Calculated properties

KAg2 [Imma] by r2SCAN → E_f 0.1 eV/atom
HfPtPd2 [P4/mmm] by BEEF-vdW → E_f -0.9 eV/atom
Mg4AuSn [I422] by r2SCAN → E_f -0.2 eV/atom
LaAuNiZn [R3m] by HSE06 → E_f -0.5 eV/atom
Ru6ZnSi [P4/mmm] by PET-OMat-S (machine-learned potential) → E_f 0.0 eV/atom
vacancy-ordered double perovskite Rb2SeBr6 [Fm-3m] by LDA → E_f -1.5 eV/atom
CsH2As [C2] by LDA (remark: doubtful: it includes the strain energy of another functional's geometry) → E_f -0.3 eV/atom
CaNaSCl [R3m] by RPA@r²SCAN → E_f -2.2 eV/atom
SrAuSi [I-4m2] by TM → E_f -0.6 eV/atom
TiW2Ru5Al2 [P4/mmm] by r2SCAN → E_f -0.4 eV/atom
Cs2HfBrI5 [I4mm] by PBEsol → E_f -1.5 eV/atom
ordered TaAs0.25P0.75 [Cm] by AM05 (remark: doubtful: it includes the strain energy of another functional's geometry) → E_f -0.9 eV/atom
In4Sb3Se [Pmm2] by LDA → E_f -0.1 eV/atom
WNbS2Se2 [P3m1] by LDA (remark: doubtful: it includes the strain energy of another functional's geometry) → E_f -0.9 eV/atom
PdPtCl6 [R-3] by PET-MAD-S 1.6 (machine-learned potential) → E_f -0.6 eV/atom
Ta3Mo5 [Amm2] by r2SCAN → E_f -0.1 eV/atom
Mg2SnGeSe6 [R3] by HSE06 → E_f -0.6 eV/atom
MgCd2STe2 [Cm] by LDA → E_f -0.6 eV/atom
Mg3Pd2PtGa3 [P-62m] by AM05 (remark: doubtful: it relaxed to a cell whose proportions differ from the given one's by over 8%) → E_f -0.6 eV/atom
ordered AgCdI1.5Cl1.5 [Cm] by r2SCAN → E_f -0.8 eV/atom
SbSI [C2/m] by rVV10 → E_f -0.6 eV/atom [observed: SbSI (phase not stated): formation enthalpy = -25.4 kcal/mol (vapour pressure measurement)]
Hf3Ag2AuZn6 [Immm] by HSE06 → E_f -0.1 eV/atom
Mn5HgS2Te4 [P3m1] by HSE06 (remark: not the ground state) → E_f -0.7 eV/atom
TiAgInSn [Pmmm] by HSE06 (remark: doubtful: it includes the strain energy of another functional's geometry) → E_f -0.1 eV/atom